Simulation summary

## hexagonal tungsten disilicide [No. 180], biaxial ε∥ = +2%, (10-10) plane
B3PW91 results
calculated band gap: 0.81 eV
lab value: WSi2 (hexagonal, P6222): band gap = 0.4 eV (film, thermal gap from intrinsic region above 800 K, metastable phase, sheet resistivity vs temperature)

## trigonal CsNaZrF₆ [No. 149]
BEEF-vdW results
calculated band gap: 6.69 eV

## tetragonal Mg₂CdZn₂Te₅ [No. 119]
PBEsol+D3(BJ) results
calculated band gap: 1.26 eV

## tetragonal MgZnAl [No. 107]
HSE06 results
calculated band gap: 0.00 eV

## Cu2Ag3 [Immm]
HSE06 results
calculated band gap: 0.00 eV

## rhombohedral La₂RhAu [No. 160]
LAK results
calculated band gap: 0.00 eV

## trigonal TiSnPtSe₆ [No. 149], at 6 GPa
SCAN+rVV10 results
calculated band gap: 0.00 eV

## Ti2N2O [Cmc21]
OFR2 results
calculated band gap: 2.20 eV